oxygen vacancy with incorporated hydrogen near the interface between amorphous HfO2 and the amorphous InGaZnO4 beneath it (0.8 Å from interface 1 on the amorphous InGaZnO4 side) was studied in HSE06 hybrid DFT (remark: one site in one model; the passivant doesn't stay bonded at the defect; this method missed its lab check), where its isotropic hyperfine coupling constant A_iso of the 69Ga nucleus with the most spin density, charge state +2 equals 1290.1 MHz.
an N vacancy with added 2 H near the interface of pseudomorphic Al0.25Ga0.75N on GaN(0001) (1.6 Å deep in GaN, interface 1, Ga-face (0001) GaN/Al0.25Ga0.75N) was studied in HSE06 hybrid DFT (remark: one site in one model; its depth differs with its charge; this method missed its lab check), where its isotropic hyperfine coupling constant A_iso of the 69Ga nucleus with the most spin density, charge state +2 equals 947.6 MHz.
an N vacancy with added H near the interface of SiO2 on the polar faces of Al0.25Ga0.75N (1.3 Å into the Al0.25Ga0.75N from interface 1, the metal face, (0001), of Al0.25Ga0.75N against SiO2) was studied in HSE06 hybrid DFT (remark: one site in one model; the passivant doesn't stay bonded at the defect; its depth differs with its charge; this method missed its lab check), where its isotropic hyperfine coupling constant A_iso of the 69Ga nucleus with the most spin density, charge state +1 equals 2966.7 MHz.
Within HSE06 hybrid DFT, nitrogen vacancy near the interface of (0001)-oriented GaN with Al2SiO5 (6.1 Å into the GaN from interface 2 (N-face (000-1) GaN against Al2SiO5), site bonded to 4 Ga) (remark: one site in one model; this method missed its lab check) is found to have an isotropic hyperfine coupling constant A_iso of the 69Ga nucleus with the most spin density, charge state +2 of 145.1 MHz.
interstitial Ga near the interface of amorphous Al2O3 on amorphous InGaZn4O7 (4.7 Å into the amorphous Al2O3 from interface 1, bonded to 5 O at charge +3, bonded to 1 Al + 2 O at charge +1) was studied in HSE06 hybrid DFT (remark: one site in one model; this method missed its lab check), where its isotropic hyperfine coupling constant A_iso of the 69Ga nucleus with the most spin density, charge state +2 equals 5449.5 MHz.